{"compound": "amorphous In-Ga-Zn-O (In:Ga:Zn = 5:1:3)", "system": "O atom (bonded to 2 In and 2 Zn; 2.66 Å from the defect) at an O vacancy holding one H (charge +1; as H on metal; the missing O was bonded to 2 In and 1 Zn; nearest metals In at 2.1 Å, In at 2.1 Å, Zn at 2.2 Å, In at 3.2 Å and Zn at 3.2 Å)", "method": "HSE06 on r2SCAN geometries", "remark": "such values missed their lab check; a learned potential made the glass", "¹⁷O C_Q [MHz]": 3.51}
{"compound": "slab model of the orthorhombic Pca21 HfO₂ (110) surface (free-standing, 8 cation layers)", "system": "polar axis along c, in-plane lattice parameters relaxed, areas refer to the as-cut cell, clean surfaces", "method": "PBEsol on r2SCAN+rVV10 geometries", "remark": "not checked against measurements", "E_surf (mean of both faces) [J/m²]": 1.66, "ΔE_tot w.r.t. the bulk P21/c phase [meV per cation]": 533.7, "polymorph energy of the bulk from which the slab was cut, measured from the monoclinic (P21/c) bulk [meV per cation]": 60.0, "abs(E_vac(top face) − E_vac(bottom face)) [eV]": 0.00}